First-principles data

With ωB97X-D3(BJ), we obtain for gaseous NiH(dmamp)⁻ (doublet, anion of: (1-dimethylamino-2-methyl-2-propoxo)hydridonickel) a r(Ni-H) (center to ligand) of 1.591 angstrom, a distance between the nickel and oxygen atoms of 1.963 angstrom, a distance between the nickel and nitrogen atoms of 2.194 angstrom, a H–Ni–N valence angle of 108 degrees, a H–Ni–O valence angle of 168 degrees and a N–Ni–O valence angle of 84 degrees.